First-principles data

Q: What does r2SCAN+rVV10 give for C14H10ClN3Pt (C2/c)?
A: The splitting of the top two valence bands is 0.00 eV.

Q: What does r2SCAN+rVV10 give for C13H32Br2N2O2 (P1)?
A: The splitting of the top two valence bands is 0.03 eV.